Formula, Symmetry, Functional, Remark, Result
LiBiO2, C2/c, r2SCAN meta-GGA, without LO-TO splitting, top zone-centre optical mode 577 cm⁻¹
Ca2MnNi2, C2/m, GGA-PBEsol, -, B0 64 GPa